Computed values

* ZrTa2 [P-3m1]: r²SCAN volume 19 Å³/atom